HSE predicts that the Zn_Sn-Sb_Sn complex in rutile tin dioxide (No. 136) (energetically preferred configuration in each charge state) (remark: the supercell may bias an open shell's anisotropy; not checked against measurements) has a lowest principal elastic dipole moment at charge +1 and E_F = E_v (positive sign: defect expands the lattice) of -0.9 eV, a middle of the three eigenvalues of the elastic dipole P, charge state q = +1, Fermi level pinned at the VBM, P > 0 for expansion of -0.2 eV and a maximum principal elastic dipole, charge +1, E_F − E_VBM = 0 (positive for expansion) of 0.1 eV. r²SCAN ΔSCF on r²SCAN+rVV10 geometries predicts that a Cl atom (in Cl4W; bonded to W, and to Mo of the surface) of reacted WCl5 (split into Cl4W (on Mo and O) and Cl (on Mo)) on Mo(110) with half a monolayer of O adsorbed at three-fold hollows in a (2×1) pattern (θ = 0.89 nm⁻²) (remark: not checked against measurements; other products may be lower) has a Cl 2p3/2 BE shift (after adding the work function of the surface without adsorbates, reference: Cl attached to H in HCl vapor) of -3.47 eV, a Cl 2p3/2 BE shift, initial-state part (adsorbate-free surface WF added, reference: Cl bonded to H in gas-phase HCl) of 0.74 eV and a Cl 2p3/2 BE shift due to final-state effects, referenced to Cl bound to H in HCl vapor (WF of the adsorbate-free surface added to the BE) of -4.21 eV. optB88-vdW//rev-vdW-DF2 gives the surface reaction Rh(CH₂CHCH₂)(CO)₂(ads) → Rh(CH₂CHCH₂)(CO)(ads) + CO(ads) on NH-covered Rh(211) (7.5 NH per nm²) (cell cross-section 1.07 nm^2) (remark: the same calculation in rev-vdW-DF2 missed its lab check on clean surfaces' barriers; the layer rearranges into a higher form than its reference, and a lower one may exist; an earlier saddle may be higher) an energy barrier for the surface reaction from the adsorbed initial state of 0.12 eV, an E_a,app (from the gas-phase reactant) of -2.03 eV and a ΔE_TS relative to the clean surface (gas-phase reference for both) of 2.08 eV. r²SCAN+rVV10 predicts that a free-standing (111) film of 6 cation layers cut from cubic (fluorite, Fm-3m) CeO2 (1×2 cell, bare, doped with 2 Y for Ce and 1 O vacancy per 102 Å² cell, dopants in the outermost cation layer) (remark: not checked against measurements; the k-mesh can miss a band edge) has an IE (dopant-side face) of 6.20 eV, an IE (face away from the dopants) of 6.51 eV, a surface electron affinity on the side of the slab closer to the dopants of 4.18 eV, an electron affinity of the far surface of 4.49 eV and a calculated bandgap energy (counting any surface states) of 2.02 eV. ωB97M-V//r²SCAN+rVV10 gives RuCp2 adsorbed on α-cristobalite SiO2(101) with 4.9 OCH3 per nm² (coverage 0.61 per nm², intact) (remark: not checked against measurements; distant slab atoms move, so it may depend on the cell's size) an adsorption energy, negative when adsorption is favourable of -0.63 eV. LAK on r²SCAN geometries predicts that a Zn atom (bonded to 4 O; 3.97 Å from the defect) at an O vacancy with one H 3.8 Å away (charge -1; as H on metal; the missing O was bonded to 1 In, 1 Ga and 2 Zn; the metals nearest to the vacant site are Zn at 1.6 Å, In at 1.6 Å, Zn at 2.1 Å, Zn at 2.4 Å and Ga at 2.9 Å) in amorphous In-Ga-Zn oxide (In:Ga:Zn = 1:1:4) (remark: such values missed their lab check; a learned potential made the glass; it may ionize in a larger cell; metals trap two of the electrons, and in HSE06 such forms are almost never as stable as charge +1; the sign means little, as η is near 1) has a ⁶⁷Zn quadrupolar coupling constant C_Q of 30.9 MHz. DD-RSH-CAM gives C_Al in cubic ordered In₀.₂₅Al₀.₇₅P (No. 215) (chemically ordered alloy) (remark: this method missed its lab check) a (+1/0) defect level above the top of the valence band of 1.66 eV, a (+1/0) defect level below the bottom of the conduction band of 0.89 eV, a (0/−1) defect level above the top of the valence band of 1.90 eV and a (0/−1) defect level below the bottom of the conduction band of 0.65 eV. r²SCAN+rVV10 predicts that Pd6 adsorbed on single-layer 1T-SnS₂ (most stable structure located, not reacted with the substrate) (remark: this method missed its lab check; a larger cell may hold a lower, longer shape; rests on an intact structure that is metastable against reacting with the surface; the flat form isn't level) has a cluster binding energy per atom vs. separated adatoms on the surface (positive = bound) of -0.20 eV, a detachment energy of one atom to an isolated adatom of -0.03 eV, an E_bind per atom, free-atom reference (positive = stable) of 3.38 eV, a fragmentation energy into adsorbed clusters of 4 and 2 atoms of 0.48 eV and a fragmentation energy into adsorbed clusters of 3 and 3 atoms of 0.57 eV. PBE0-D3(BJ)//ωB97X-D3(BJ) gives the gas-phase abstraction SiH(CH3)3 + CF3 → SiH(CH2)(CH3)2 + CHF3 (remark: the same calculation in ωB97M-V missed its lab check on activation energies) a H(TS) − H(separated reactants) at 298 K on the doublet (S = 1/2) surface of 25.0 kJ mol⁻¹. RPBE on r²SCAN geometries predicts that Nb_Ru in a-Ru₇₂B₂₈ (mean value over the sites sampled) (remark: not checked against measurements; a learned potential made the glass; only 2 sites gave a value; sites were chosen for an easy hop of the host's atom) has a migration energy for exchange with a neighbouring Ru vacancy of 0.60 eV. BEEF-vdW + harmonic transition-state theory on rescaled rev-vdW-DF2 geometries and vibrations predicts that inward diffusion of O at the N-terminated ε-TaN(10-11) surface (the most weakly bound atom of an adsorbed layer of 9.5 O atoms/nm² (8 per cell), with the others left on the surface, from its most stable site up to 2.15 Å deep to that 2.15 to 4.3 Å deep) (remark: not checked against measurements; the layer reconstructs the surface, and other reconstructions may be lower; a whole plane shifted sideways, so it may depend on the slab's size; the saddle leads to a state with a displaced host atom) has a decimal logarithm of the rate constant k in reciprocal seconds at 200 °C of -10.9, a decimal logarithm of the rate constant k in reciprocal seconds at 300 °C of -6.8 and a decimal logarithm of the rate constant k in reciprocal seconds at 400 °C of -3.9. GGA-PBEsol predicts that CoAl (Pm-3m) (in tension along [100], other stresses relaxed) (remark: not checked against measurements; in r2SCAN an instability sets in before the peak) has an engineering strain corresponding to the ideal tensile strength of 60 %. r²SCAN predicts that Ti migration by the interstitial mechanism in rutile GeO2 (P42/mnm) (path: the lowest for long-range travel along one line, charge +2) (remark: not checked against measurements) has an E_mig of 1.94 eV, a ΔV_m (> 0 if the migration barrier rises under compression) of -4.0 Å^3, a strain derivative of the migration barrier for biaxial strain in the (001) plane (tensile positive) of -9 meV/%, a minimum strain derivative of the migration barrier over orientations, uniaxial stress along [100] (tensile strain positive) of -64 meV/% and an upper limit over orientations of the slope of hopping barrier versus tensile strain, uniaxial loading along [100] of 59 meV/%. r²SCAN molecular dynamics predicts that one impact of a neutral 25 eV H atom on (100) surface of silicon, initially bare with p(2×2) buckled dimers, after addition of 13.5 fluorine atoms per square nanometer (normal incidence, aimed 0.1 Å from the highest Si atom, on a line passing 1.30 Å from F 0.8 Å above the top and 1.50 Å from F 0.6 Å above the top, slab at 0 K, depth measured below the host's highest atom, negative above it) (remark: the pseudopotentials make the closest collision's repulsion too low; one trajectory, not a mean) has a projectile–nearest-atom separation at 5.7 fs of 1.22 Å, a projectile–nearest-atom separation at 6.7 fs of 1.71 Å, a projectile–nearest-atom separation at 7.7 fs of 2.17 Å and a projectile–nearest-atom separation at 8.6 fs of 2.70 Å. ωB97X-D3(BJ) gives the product complex of the gas-phase abstraction Ru(EtCp)(dmpd) + F → Ru(cyclo[C(CHCH3)CHCHCHCH])(dmpd) + HF (doublet; dmpd: 2,4-dimethylpentadienyl) a r_C–H (bond cleaved in the reaction) of 3.07 Å, a C–H Mayer BO (bond cleaved in the reaction) of 0.00, a r_F–H (bond formed during the reaction) of 0.95 Å and a F-H Mayer bond order (bond formed by the reaction) of 0.87. r²SCAN ΔSCF on r²SCAN+rVV10 geometries predicts that a C atom (in C6O5W; bonded to W, and to N of the surface) of reacted W(CO)6 (split into C6O5W (on Ga and N) and O (on Ga)) on bare GaN(10-10) (coverage 1.01 per nm²) (remark: its lab check passed, but had no case like this; other products may be lower; less sure, as electrons probably drifted into a level that the hole pulls down) has a BE(C 1s) relative to E_vac of the surface prior to adsorption (single-line experimental calibration) of 290.26 eV.